Computed values

| Compound | Space group | Functional | Result |
|---|---|---|---|
| Mg4AsBrCl4 | Amm2 | r2SCAN | average bond length from Br to its 3 closest atoms 2.686 Å |
| ordered Hf2AsO2Br0.5Cl0.5 | P1 | PBE | average bond length from Br to its 3 closest atoms 2.814 Å |
| ordered BiOI0.75Br0.25 | Pm | r2SCAN | average bond length from Br to its 3 closest atoms 3.235 Å; average bond length from I to its 3 closest atoms 3.357 Å |